Computed values

- K2MgCdSb2 in P-4m2, No. 115: PBEsol (remark: doubtful) hole effective mass m_h* harmonically averaged over directions 0.210 mₑ